Simulation summary

TaW in P2/m, #10, substitutional Nb on the Ta site (next to 2 Ta and 6 W), 1 of 16 replaced | PET-OMat-S (machine-learned potential) | substitution energy 0.1 eV
ordered Hf₀.₅Zr₀.₅As in P6̄m2, #187, substitutional P on the As site (next to 6 Zr), 1 of 16 replaced | MACE-MPA-0 (machine-learned potential) | substitution energy -0.2 eV